Calculated properties

Ta2NbIn2S6 in C2, point defect P_S, 1 in 18 by GGA-PBEsol -> energy of substitution 1.59 eV
VPt2S3Se3 in Cm, 2D sheet, 1 layer by rev-vdW-DF2 (remark: doubtful: the smearing may have much effect on the result) -> magnetization M 0.11 μ_B/atom
In3GaAs4 in Amm2, point defect Cd_In (site 2 of 4), 1 in 12 by GGA-PBEsol -> energy of substitution 0.72 eV
ScFe4Si2(001) in P42/mnm, 7.4 Å film by GGA-PBEsol -> calculated band gap 0.00 eV
Zr2Ti3C5 in R-3m, point defect Ti_Zr^0, 40-atom cell by r²SCAN -> mean outward displacement of first-shell atoms from the defect site -0.061 Å, maximum host-atom displacement Δr_max 0.062 Å
Pd3S8 in R-3, N substituting for S (4-fold site), 1 in 24 by GGA-PBEsol -> density of states N(E) averaged over approximately EF ± 0.4 eV 0.433 states/eV per atom
Ta8Au in I4/mmm, (110) surface, 13.6 Å film by GGA-PBEsol -> calculated band gap 0.00 eV
Ti2PdAl8 in P4/mmm, point defect Hf_Ti, 1 in 8 by optB86b-vdW -> density of states N(E) averaged over approximately EF ± 0.4 eV 0.482 states/eV per atom
Ag3TaSe2Te2 in Cmm2, point defect Br_Te, 1 in 8 by r²SCAN -> total spin magnetic moment of the cell 1 Bohr magnetons, maximum atom-resolved spin moment 0.483 Bohr magnetons
Cd2InAl3O8 in Cm, point defect Ag_Cd (site 2 of 2), 1 in 4 by HSE -> a 17.93 Å, cell length b 3.182 Å, c-axis length 5.546 Å, average bond length at the dopant site (4 nearest neighbors) 2.162 Å, volume change per atom -0.759 %
Mg4Rh2AuCu in R-3m, neutral Rh vacancy, 32-atom cell, from the pure elements by HSE (remark: doubtful: it includes the strain energy of another functional's geometry) -> E_f 1.16 eV
SrCa2LaIr in P2/m, point defect Pt_Ir, 1 in 6 by BEEF-vdW -> density of states N(E) averaged over approximately EF ± 0.4 eV 0.764 states/eV per atom
Fe2PdCo6 in C2/m by GGA-PBEsol -> formation energy from the elements 0.05 eV per atom
Cu8Te3SeS4 in P1 by WC -> calculated band gap 0.00 eV
SrAgCu2(11-20) in R3m, 8.6 Å film by r²SCAN -> surface energy γ 0.90 J/m2
Ir3Pt in I4/mmm by GGA-PBEsol -> density of states N(E) averaged over approximately EF ± 0.4 eV 1.095 states/eV per atom
Ag6SnSb in P4/mmm, Mg substituting for Sn, 1 in 4 by r²SCAN -> a 4.213 Å, c-axis length 8.522 Å, average bond length at the dopant site (12 nearest neighbors) 2.938 Å, volume change per atom -1.094 %
Ba4Cu8Te5Se3 in Pm by GGA-PBEsol -> formation energy from the elements -0.78 eV per atom
In3Se2 in R-3m, point defect P_Se, 1 in 14 by GGA-PBEsol -> density of states N(E) averaged over approximately EF ± 0.4 eV 0.320 states/eV per atom
TaSn4S6Se4 in P3m1, point defect N_S (site 6 of 6), 1 in 18 by rVV10 -> density of states N(E) averaged over approximately EF ± 0.4 eV 0.343 states/eV per atom
CoO (cobalt(II) oxide) in P63mc by HISS (remark: not the ground state) -> maximum atom-resolved spin moment 2.508 Bohr magnetons [measured: CoO (Fm-3m): ordered moment = 3.8 μB (for Co, bulk)]
SrNi2Ga9 in P6/mmm, In substituting for Ga (2-fold site), 1 in 18 by r2SCAN+SOC -> density of states N(E) averaged over approximately EF ± 0.4 eV 0.325 states/eV per atom
MgZrPd2 in Fm-3m, (110) surface, 11.4 Å film by LDA (remark: doubtful: it includes the strain energy of another functional's geometry) -> surface energy γ 1.57 J/m2
Mg4Pd5Sn6 in Cm, Pb substituting for Mg (site 3 of 4), 1 in 12 by r2SCAN+SOC -> density of states N(E) averaged over approximately EF ± 0.4 eV 0.375 states/eV per atom